## ScW2Mo8 in C2/m
DFT-r2SCAN results
D(EF): 0.50 per eV per atom